Computed values

| crystal | symmetry | case | functional | remark | principal ¹⁷O hyperfine value (smallest in size) [MHz] | principal ¹⁷O hyperfine value (middle in size) [MHz] | principal ¹⁷O hyperfine value (largest in size) [MHz] | core-polarization part of the isotropic ¹⁷O hyperfine coupling [MHz] |
|---|---|---|---|---|---|---|---|---|
| monoclinic ZrO2 | - | Ru incorporated on the Zr sublattice, charge +2, spin 1, about C1 symmetry, nucleus: O with 1 Ru at 1.84 Å and 2 Zr at 2.29 to 2.30 Å, 1.84 Å from the atom with the most spin | hybrid DFT (HSE06) | the ground state is unsure | -3.36 | 6.82 | -35.3 | 13.1 |
| HfZrO4 | Pc | Al on Hf's site next to W on Hf's site, polar orthorhombic phase, Hf and Zr in alternate (001) planes, charge 0, spin 1/2, about C1 symmetry, nucleus: O with 1 Al at 2.07 Å, 2 Zr at 2.16 to 2.35 Å and 1 W at 2.23 Å, 2.23 Å from the atom with the most spin | hybrid DFT (HSE06) | - | 1.72 | 3.33 | -9.99 | 2.18 |
| MgO | - | Na-vacancy pair (Na_Mg–Vac_Mg), charge 0, spin 3/2, about Cs symmetry, nucleus: O with 6 Mg at 2.09 to 2.16 Å, 2.77 Å from the atom with the most spin | hybrid DFT (HSE06) | - | 0.91 | 0.93 | -12.2 | 3.62 |
| sapphire (Al2O3) | - | Si-Y pair (Si_Al–Y_Al), charge 0, spin 1/2, about C3 symmetry, nucleus: O with 1 Si at 1.71 Å and 3 Al at 1.90 to 2.11 Å, 1.71 Å from the atom with the most spin, mean of 3 alike | hybrid DFT (HSE06) | this charge is never the stable one | -36.4 | -36.6 | -52.0 | 3.05 |